First-principles data

* monoclinic Hf<sub>5</sub>MoN<sub>6</sub> in C2/m, No. 12, Hg at infinite dilution: r²SCAN solution energy of Hg on the Hf site 3.51 eV, E<sub>sol</sub>(Hg_Hf) at the solubility limit 3.51 eV, misfit volume of substitutional mercury on the hafnium sublattice 5.6 Å³